First-principles data

| Crystal | Symmetry | Functional | Result | expt. |
|---|---|---|---|---|
| ScCu6Si2 | P4/mmm, #123 | DFT (r2SCAN) | density 6.75 g/cc; signed distance to the hull of all other phases (positive above) 39 meV/atom; energy of cohesion 4.34 eV/atom; density of states at the Fermi energy 0.33 per eV per atom | - |
| Ba3SeO6 | R-3, #148 | DFT (r2SCAN) | density 6.15 g/cc; signed distance to the hull of all other phases (positive above) 2 meV/atom; energy of cohesion 4.79 eV/atom | - |
| BaCo2(AsO4)2 | R-3, #148 | r2SCAN+U | density 5.19 g/cc; signed distance to the hull of all other phases (positive above) -28 meV/atom | - |
| cryolite-type Na3CrF6 | - | DFT (r2SCAN) | density 3.22 g/cc; signed distance to the hull of all other phases (positive above) -40 meV/atom; energy of cohesion 4.30 eV/atom | - |
| Ca2NiPd2 | Cmce, #64 | DFT (r2SCAN) | density 5.82 g/cc; signed distance to the hull of all other phases (positive above) 28 meV/atom; energy of cohesion 3.91 eV/atom; density of states at the Fermi energy 0.38 per eV per atom | - |
| Ba2ZnSi2O7 | C2/c, #15 | r2SCAN+U | density 4.72 g/cc | Ba2ZnSi2O7 (C2/c): density = 4.75 g/cm³ (Eu-doped) |
| Na2HgSnSe4 | I-4 | DFT (r2SCAN) | density 4.58 g/cc; signed distance to the hull of all other phases (positive above) 16 meV/atom; energy of cohesion 2.75 eV/atom | - |
| Sc3NbPd12 | P4/mmm, #123 | DFT (r2SCAN) | density 10.03 g/cc; signed distance to the hull of all other phases (positive above) 0 meV/atom; energy of cohesion 5.01 eV/atom; density of states at the Fermi energy 0.26 per eV per atom | - |
| Cu2MgIn2S5 | Cm, #8 | DFT (r2SCAN) | density 4.18 g/cc; signed distance to the hull of all other phases (positive above) 23 meV/atom; energy of cohesion 3.73 eV/atom | - |
| NiTaO3 | P-1 | r2SCAN+U | density 8.73 g/cc; signed distance to the hull of all other phases (positive above) 306 meV/atom | - |
| Mg4TeSe3 | Pmn21, #31 | DFT (r2SCAN) | density 3.42 g/cc; signed distance to the hull of all other phases (positive above) 8 meV/atom; energy of cohesion 3.45 eV/atom | - |
| γ-In2Se3 | - | r2SCAN+rVV10 | density 5.36 g/cc; signed distance to the hull of all other phases (positive above) -20 meV/atom; energy of cohesion 3.35 eV/atom | In2Se3 (hexagonal): density = 5.8 g/cm³ (298 K); In2Se3 (phase not stated): cohesive energy = 3.05 eV per atom (heats of formation) |